When a substitutional Ba impurity at the Sr site in aragonite-type SrCO3 (growth conditions most conducive to defect formation) is calculated with r2SCAN with HSE06 band edges (remark: further charges may be stable), the defect formation energy E^f for a mid-gap Fermi level is 0.33 eV.
When the (100) surface of TbV4Fe8 (space group I4/mmm) (ending in half a plane of V over Fe and, on the other side, ending in half a plane of V over TbV2Fe2) is calculated with r2SCAN, the average surface formation energy is 2.38 J m-2 and the average isotropic surface stress (positive = tensile) is 0.1 N/m.
When the (001) face of PrRuSn (space group Pnma, no. 62) (top layer Pr, then Sn) is calculated with r2SCAN, the work function Φ is 2.33 eV.
When the (0001) face of 2H-AgNiO2 (space group P63/mmc, no. 194) (top layer Ag, then O and, on the other side, top layer O, then Ni) is calculated with r2SCAN, the average surface formation energy is 1.33 J m-2 and the average isotropic surface stress (positive = tensile) is 3.4 N/m.
We ran r2SCAN+rVV10 on the (10-11) face of PbSnTe2 (space group R-3m, no. 166) (top layer a half layer of Pb, then Te) and found that its calculated E_g(surface) is 0.52 eV.
When a substitutional O impurity at the N site in Ca4MgSi2N6 (space group Fddd, no. 70) (site multiplicity 32, Wyckoff letter h, frac. coords 0.09 0.37 0.45) is calculated with r2SCAN with HSE06 band edges (remark: further charges may be stable), the N_unpaired (q = +1) is 0.00 and the N_unpaired (q = 0) is 1.
We ran r2SCAN on a neutral vacancy on the Cr sublattice in Cr4Al11 (space group P-1, no. 2) (Cr-rich chemical potentials, position 2i, (x, y, z) = (0.28, 0.85, 0.6)) and found that its ΔE_f is 1.22 eV.
We ran r2SCAN+rVV10 on the (110) face of Rb4Fe2S5 (space group P-1, no. 2) (top layer Rb, then 2 Rb, from the bulk band edges) and found that its conduction band minimum below the vacuum level is 2.30 eV.
We ran HSE06 on the (10-11) face of Ca10V3O12(PO4)3F2 (space group P-6, no. 174) (top layer O, then a half layer of Ca, O, O and CaVO, from the bulk band edges) and found that its ionization potential (IP) is 7.50 eV.
When the (110) face of rutile CrO2 (top layer O, then Cr2O2) is calculated with r2SCAN, the μ_loc (topmost Cr atoms) is 1.71 μB.
We ran HSE06 on the Y self-interstitial in X2-Y2SiO5 (remark: further charges may be stable) and found that its 0–0 transition energy for hole capture starting from charge state +2 is 5.12 eV, its reorganization energy for hole capture by the q = +2 defect is 1.80 eV, its PL peak position for radiative hole capture by the +2 charge state is 3.32 eV and its free-to-bound emission linewidth at room temperature (hole capture in charge state +2) is 0.81 eV.
When a substitutional Zr impurity at the Al site adjacent to a substitutional Zn impurity at the Al site in alpha-Al2O3 is calculated with PBE0, the (+1/+2) charge transition level above the VBM is 0.49 eV, the (0/+1) charge transition level above the VBM is 0.95 eV and the (-1/0) charge transition level above the VBM is 7.02 eV.
We ran r2SCAN on the (001) face of FeNi2 (space group C2/m, no. 12) (top layer a half layer of Ni, then Fe) and found that its work function Φ is 4.17 eV.
We ran r2SCAN on a learned potential's paths on Y migration by the vacancy mechanism in Y3TaO7 (space group C2221) (charge: 3, path: the easiest) and found that its diffusion barrier is 2.43 eV.
We ran r2SCAN on the (001) face of β-Ca2SiO4 (top layer CaO, then O, from the bulk band edges) and found that its ionization potential (IP) is 5.01 eV.
When the Sr self-interstitial in alpha-NaFeO2-type SrHfN2 (space group R-3m, no. 166) (growth conditions most conducive to defect formation) is calculated with r2SCAN with HSE06 band edges (remark: further charges may be stable), the energy of formation for net charge +2 with the electron chemical potential at the VBM is 5.57 eV, the energy of formation for net charge +1 with the electron chemical potential at the VBM is 6.75 eV and the energy of formation for net charge 0 with the electron chemical potential at the VBM is 7.94 eV.